formula & case & functional & remark & result \\
\hline
low-density a-InGaZnO4 model with ρ = 5.53 g·cm⁻³ & Zn atom (bonded to 4 O and 1 H; to 4 O without the defect; 1.71 Å from the defect) at interstitial H (charge -1; as H on metal; nearest metals Zn at 1.6 Å, Zn at 1.7 Å, Zn at 2.9 Å, Zn at 3.1 Å and In at 3.3 Å) & HSE06 on r²SCAN geometries & such values missed their lab check; a learned potential made the glass; usually not the lowest form at this charge & ⁶⁷Zn quadrupole coupling constant (C_Q) -12.8 MHz \\
isolated neutral Mo–Pb atom pair & lowest electronic state found, relative to the separate atoms & scalar-relativistic r²SCAN & not checked against measurements; lacks spin-orbit coupling, which matters here & E_int at R = 1.8 Å 10.40 eV; E_int at R = 2 Å 3.344 eV; E_int at R = 2.2 Å 0.362 eV; E_int at R = 2.4 Å -0.753 eV; E_int at R = 2.6 Å -1.242 eV \\